{"compound": "Ag16Be8Sn8OTe32", "space_group": "Cm", "system": "no spin", "method": "r2SCAN+rVV10", "ρ [g cm⁻³]": 5.95, "cohesive energy (E_coh) [eV atom⁻¹]": 3.15, "N(EF) [per eV per atom]": 0.294}
{"compound": "Cu2Te3", "space_group": "C2/m", "method": "r2SCAN+rVV10", "ρ [g cm⁻³]": 6.63, "E_hull (compound itself excluded from the hull) [meV/atom]": 59, "cohesive energy (E_coh) [eV atom⁻¹]": 3.13, "N(EF) [per eV per atom]": 0.36}
{"compound": "Ti2NbZn", "space_group": "Fm-3m", "system": "no spin", "method": "r2SCAN meta-GGA", "ρ [g cm⁻³]": 6.50, "cohesive energy (E_coh) [eV atom⁻¹]": 4.37, "N(EF) [per eV per atom]": 1.024}
{"compound": "orthorhombic Ni4Nb2O9", "space_group": "Pbcn", "method": "r2SCAN+U+rVV10", "ρ [g cm⁻³]": 5.95, "E_hull (compound itself excluded from the hull) [meV/atom]": 16}
{"compound": "FeB-type MnB", "method": "r2SCAN meta-GGA", "ρ [g cm⁻³]": 6.56, "E_hull (compound itself excluded from the hull) [meV/atom]": -81, "cohesive energy (E_coh) [eV atom⁻¹]": 5.18, "N(EF) [per eV per atom]": 0.19, "experiment": "density = 6.2 g/cm³ (288 K)"}
{"compound": "Zr8C3N4", "space_group": "C2/m", "method": "r2SCAN meta-GGA", "ρ [g cm⁻³]": 6.82, "E_hull (compound itself excluded from the hull) [meV/atom]": 24, "cohesive energy (E_coh) [eV atom⁻¹]": 7.33, "N(EF) [per eV per atom]": 0.18}
{"compound": "Fe5Ge2", "space_group": "R-3m", "method": "r2SCAN meta-GGA", "ρ [g cm⁻³]": 8.31, "E_hull (compound itself excluded from the hull) [meV/atom]": 89, "cohesive energy (E_coh) [eV atom⁻¹]": 4.42, "N(EF) [per eV per atom]": 0.72}
{"compound": "Pd3Pt2", "space_group": "I4/mmm", "method": "r2SCAN meta-GGA", "ρ [g cm⁻³]": 15.61, "E_hull (compound itself excluded from the hull) [meV/atom]": 10, "cohesive energy (E_coh) [eV atom⁻¹]": 4.74, "N(EF) [per eV per atom]": 1.47}